Computed values

formula, case, theory, remark, result
free-standing (101) slab of polar orthorhombic (Pca21) HfO₂ with 8 cation layers, "polar axis c, with 2 × (OH⁻ added on the positive face and H⁺ added on the negative face) per 36 Å² cell", r2SCAN on r2SCAN+rVV10 geometries, not checked against measurements; includes the effect of the field from its faces' net charge, "slab energy in excess of the bulk crystal and free H₂O at 0 K, divided by the total area of both surfaces 1.102 J/m²; E_form from bulk monoclinic P21/c and free molecular H₂O at 0 K 374.7 meV per cation; reaction energy relative to the bare film per pair of charges added to the surfaces, with uptake of H₂O (negative if favorable) -2.262 eV"
"substrate-free Hf₀.₅Zr₀.₅O₂ film 3 cation layers thick, cut parallel to the (1̄01) plane of the monoclinic P21/c crystal", "Hf and Zr in alternate planes, bare", r2SCAN on r2SCAN+rVV10 geometries, "not checked against measurements; the film left that phase as it relaxed, and what it became depends on the search", slab energy in excess of the bulk crystal divided by the total area of both surfaces 1.360 J/m²; ΔE vs. bulk monoclinic (P21/c) 991.2 meV per cation; absolute difference in E_vac between the top and bottom surfaces 0.00 eV